Re₃BC (P6₃mc) was studied in r2SCAN, where its bulk modulus equals 401 GPa.
Within r2SCAN, WNaN₂ (I-42d) (spin polarisation off) is found to have a bulk modulus of 70 GPa.
CsInBiSb (Cmme) was studied in r2SCAN+rVV10, where its bulk modulus equals 20 GPa.
Within r2SCAN+rVV10, PaPb₂O₄Cl (P4/mmm) is found to have a bulk modulus of 88 GPa.
Cu₂YSi₂ (P4/nmm) was studied in r2SCAN, where its bulk modulus equals 121 GPa.
Within r2SCAN+rVV10, BaBeO₄H₄ (P-1) is found to have a bulk modulus of 52 GPa.
Within PBE, Na₄SiSe₃S (P2₁) is found to have a bulk modulus of 14 GPa.
Within r2SCAN, BiYO₄ (P2/c) is found to have a bulk modulus of 134 GPa.